Calculated properties

W₂Pt₆Cu₃Ag (space group I4mm) / LDA (remark: doubtful: it includes the strain energy of another functional's geometry) / formation energy referenced to the P4/mmm phases of WPt₃Cu₂ and WPt₃Ag₂: 15.01 meV per atom